DFT results

formula  symmetry  theory  shear modulus [GPa]  Young's modulus [GPa]
Be1 Ge1 In2 N4  I$\bar{4}$, #82  r2SCAN+rVV10  90  229
hafnium zirconium carbide (HfZr$_5$C$_6$)  C2/m, #12  r²SCAN  175  420
Rb-Na-Hg compound Rb$_3$Na$_2$Hg$_9$  Immm, #71  r²SCAN  6  17
Ge1 Mg1 O6 Te1  P312, #149  r²SCAN  127  316